[ωB97M(2)//PBE0-D3(BJ)] gas-phase reaction SePh2 → SePh + Ph (remark: not checked against measurements): bond strength as the dissociation enthalpy at T = 298 K = 315.2 kJ/mol